Simulation summary

TaSb2 in C2/m
functional: r²SCAN
mean bond length between the Ta site and its 9 nearest neighbours: 2.935 angstrom